DFT results

- TaRuSrO6 (P312, trigonal): r2SCAN electron effective mass in the ab plane 7.2 m₀
- Cu3(P2O7)2 (P-1): r2SCAN m_e* at 25° from the (100) plane normal 3.6 m₀, electron effective mass at 12° from [111] 6.0 m₀, effective electron mass at 17° to the b* axis 20 m₀
- SnInScF6 (P3m1, trigonal): r2SCAN+rVV10 electron effective mass in the ab plane 1.1 m₀, conduction-band effective mass along c 1.1 m₀
- C10H17BN4O5 (P21): r2SCAN+rVV10 m_e* along b 6.5 m₀
- UBa2Li3Se6 (C2/m, monoclinic): r2SCAN+rVV10 electron mass 2° off the a-axis 5.8 m₀, m_e* along b 9.5 m₀, effective electron mass at 2° to the ab-plane normal 46 m₀
- Li2NiPO4F (Pnma, orthorhombic): r2SCAN+U m_e* along b 6.6 m₀
- Mo2Rb2O7 (P-1, triclinic): r2SCAN electron effective mass at 4° from the b axis 4.1 m₀, electron effective mass at 14° from [10−1] 13 m₀, electron effective mass at 11° from [101] 40 m₀
- CuEuNdS3 (Pnma, orthorhombic): r2SCAN m_e* along b 0.62 m₀, electron effective mass along the a axis 1.9 m₀, conduction-band effective mass along c 2.1 m₀
- Li2ScO2F (Pmmn): r2SCAN electron effective mass along the a axis 0.88 m₀, m_e* along b 6.2 m₀, conduction-band effective mass along c 17 m₀
- Mn4O9P2 (P21/c, monoclinic): r2SCAN+U m_e* along b 0.48 m₀, m_e* at 21° from the (100) plane normal 0.50 m₀, electron effective mass at 10° from [10−1] 0.52 m₀
- Tl3Mg2SbS6 (C2/m): r2SCAN effective electron mass at 3° to the ab-plane normal 0.37 m₀, m_e* along b 0.64 m₀, electron mass 3° off the a-axis 0.80 m₀
- Na2CeSbTe4 (P2/m): r2SCAN+rVV10 m_e* along b 0.18 m₀, electron mass 4° off the a-axis 0.33 m₀, effective electron mass at 4° to the ab-plane normal 0.88 m₀